AuBaCeTe₃ (Cmcm) by r²SCAN -> largest on-site spin moment 0.990 μ_B
Mo₂N₄TiV (P3m1) by GGA-PBEsol -> electronic DOS in a window of about ±0.2 eV centered on the Fermi energy 0.444 states/eV per atom
NbS3-I (P-1), -0.8% biaxial strain in the (001) plane by HSE06+D3 -> theoretical lowest direct bandgap 1.501 eV, ΔE vs. the undeformed cell 1.182 meV per atom, average in-plane normal stress (+ tensile, − compressive) -1.522 GPa [lab value: unstrained NbS3 (type II, P21/m): band gap 0.38 eV (Peierls (CDW) gap 2Δ, below the Peierls transition, resistivity)]
Cl₆HfRu (P-31m) by r2SCAN+rVV10 -> bulk modulus B 19 GPa
hexagonal lanthana, +1.5% shear strain between [1-100] and [0001] by HSE -> average nearest-neighbour interatomic distance 2.429 angstrom, shortest O–X distance (X in the first shell) 2.358 angstrom, longest O bond length in the first coordination shell 2.755 angstrom
FeCo2In (P4/mmm) by DFT-LDA -> formation energy from the elements 0.13 eV per atom
AlRu₂Ti₃ (P4/mmm) by PET-OMat-S (machine-learned potential) -> elastic stiffness c44 82.22 GPa, Hill-averaged Poisson ratio 0.313, v_L (polycrystal) 6.125 km/s, v_t (polycrystal) 3.194 km/s, Θ_D (elastic) 430.7 K
CoTi (Pm-3m), +2% biaxial strain in the (110) plane by BEEF-vdW -> magnetic moment 0.45 μB/atom
BaIrPtSe6 (P312) by GGA-PBEsol -> electronic DOS in a window of about ±0.2 eV centered on the Fermi energy 0.787 states/eV per atom
potassium hexafluoroantimonate (R-3), on the lattice of KUF6 by SevenNet-l3i5 (machine-learned potential) (remark: without LO-TO splitting) -> highest-frequency Γ mode without LO–TO splitting 607 cm^-1
AgAsCsRb (P2₁/m) by revM11 -> theoretical E_g 5.60 eV
CoPtTiZn (I-4m2) by GGA-PBEsol -> electronic DOS in a window of about ±0.4 eV centered on the Fermi energy 0.559 states/eV per atom, largest on-site spin moment 1.135 μ_B
CaGe₄O₉ (C2), -0.5% biaxial strain in the (010) plane by GGA-PBEsol -> theoretical lowest direct bandgap 3.259 eV
Pd₇Ta (I4/mmm) by GGA-PBEsol -> V/N 14.8 A^3/atom
STe₂Zn₃ (P3m1), -0.5% uniaxial strain along [1-100] by SevenNet-0+D3(BJ) (machine-learned potential) -> V/N 25.2 A^3/atom
BiNS2F6 (Cmmm) by HSE06+D3 -> volumetric mass density 3.605 g cm⁻³, average nearest-neighbour interatomic distance 1.839 angstrom, lattice parameter c 6.225 angstrom, average distance from the S site to the atoms in its nearest-neighbour shell 1.471 angstrom
AuFeTi₄ (P4/mmm) by LAK -> theoretical E_g 0.00 eV
Ti2CrCN2 (Fmm2), at 8 GPa by r2SCAN+rVV10 -> magnetic moment 0.00 μB/atom
Ir5Ni (Amm2) by LAK -> electronic DOS in a window of about ±0.2 eV centered on the Fermi energy 1.284 states/eV per atom
NpOI (P4/nmm) by r2SCAN+SOC -> magnetic moment 1.29 μB/atom
Au₂CuIn (Pmmn) by HSE -> electronic DOS in a window of about ±0.2 eV centered on the Fermi energy 0.272 states/eV per atom
Cu2Sb-type manganese aluminum germanide, +0.5% uniaxial strain along [100] by PET-OMat-S (machine-learned potential) -> ΔE vs. the undeformed cell 0.123 meV per atom, applied uniaxial stress (σ > 0 for tension) 0.533 GPa
C₂₀H₁₄N₄ (P-1), at 3 GPa by r2SCAN+D3(BJ)-ATM -> V/N 8.3 A^3/atom
C₄MoZr₃ (I4/mmm) by GGA-PBEsol -> electronic DOS in a window of about ±0.2 eV centered on the Fermi energy 0.359 states/eV per atom, polycrystalline shear modulus in the Voigt-Reuss-Hill approximation 183.9 GPa, Young's modulus E in the Hill approximation 447.4 GPa, elastic stiffness c11 563.6 GPa, elastic stiffness c12 114.5 GPa, elastic stiffness c13 113.7 GPa
B₁₃P₂ (R-3m) by GGA-PBEsol -> theoretical E_g 0.00 eV
Ir₃NiSi₂ (Fmmm) by HSE (remark: doubtful: it includes the strain energy of another functional's geometry) -> formation energy from the elements -0.60 eV per atom
BaHgKSb (F-43m) by TASK -> median energy of optical transitions 2.803 eV
FeGaZn (Pmmm) by r²SCAN (remark: doubtful) -> V/N 15.8 A^3/atom
Ti2Ni4CdGa (P4/mmm) by GGA-PBEsol -> lowest ω_opt(Γ) (< 0 if imaginary) 55.45 cm^-1
Ni₂Se₆Te (P-31m) by GGA-PBEsol -> theoretical E_g 0.00 eV
FePt₅ (C2/m) by PET-OMat-S (machine-learned potential) -> V/N 15.2 A^3/atom
ilmenite-type MgGeO3 (R-3), +1% uniaxial strain along [0001] by HSE -> effective mass of electrons 0.35 m_0